compound, space group, case, theory, result
NiAs-type TiSb, "P6₃/mmc, no. 194", "(101̄2)-oriented surface, top layer Sb, then 2 Ti", r2SCAN meta-GGA, outward relaxation of surface Sb atoms relative to the slab center 0.12 Å
Sn₂ZnPtBa, "P4/nmm, no. 129", "(112)-oriented surface, top layer Pt, then Sn", r2SCAN meta-GGA, outward relaxation of surface Pt atoms relative to the slab center -0.45 Å
Sc2RuAl3, P63/mmc, "(10-11) surface, ending in half a plane of Ru over 2 Al", r2SCAN meta-GGA, outward relaxation of surface Ru atoms relative to the slab center -0.46 Å
Heusler AlTiZr₂, -, "(111)-oriented surface, top layer a half-occupied layer of Ti, then Zr", r2SCAN meta-GGA, outward relaxation of surface Ti atoms relative to the slab center -0.26 Å